SnSiO4 [Cmmm], +0.75% biaxial strain in the (001) plane by HSE06 hybrid DFT => theoretical band-gap energy 3.55 eV
SnWS3Se [P3m1], -1% biaxial strain in the (0001) plane by DFT-LDA => theoretical band-gap energy 0.00 eV
monoclinic F6SnZn [Pm], +2% equibiaxial strain in (100) by HSE06@PBE => theoretical band-gap energy 3.98 eV
tetragonal O6SnSr2Ti [I4/m] by GGA-PBEsol => theoretical band-gap energy 3.08 eV
orthorhombic Br2CdI2Zn [Pmm2] by PBE+D3(BJ)+SOC => theoretical band-gap energy 1.87 eV
Y6GaC2Pb [P4/mmm] by GGA-PBE => theoretical band-gap energy 0.00 eV
ordered WS1.5Se0.5, sheet by DFT-LDA => theoretical band-gap energy 1.87 eV
tetragonal HfO2 [P42/nmc] by GGA-PBE => theoretical band-gap energy 4.69 eV; vs observed: HfO2 (phase not stated): band gap = 6.07 eV